1. cubic Y2O3, O_i defect, charge 0, C1 symmetry, local vibrational mode: the only one, mainly a stretch of O-O: r2SCAN (remark: its lab check passed, but had no case like this) isotope shift of the harmonic wavenumber (¹⁸O in place of ¹⁶O at the defect's O) -20.7 cm-1, isotope shift of the harmonic wavenumber (¹⁸O in place of ¹⁶O at an O 1.48 Å from the defect's O) -30.6 cm-1